First-principles data

tetragonal HfZrGe2S8 [#89]
functional: PET-MAD-S 1.6 (machine-learned potential)
bulk modulus K: 103 GPa

rhombohedral AgLaO2 [#166], on the lattice of KLaO2
functional: LDA
remark: without LO-TO splitting
highest-frequency Γ mode without LO–TO splitting: 381 1/cm